Calculated properties

When Nb2S (P4/nmm) is calculated with rev-vdW-DF2, the average DOS within approximately ±0.4 eV of the Fermi level is 0.593 states/eV per atom. When BaN3Sc (Pm-3m) is calculated with r²SCAN, the calculated density is 4.756 g/cm³, the avg. NN distance r_NN is 2.316 Å, the lattice constant a is 4.278 Å and the mean interatomic distance between scandium and its 6 nearest neighbouring atoms is 2.139 Å.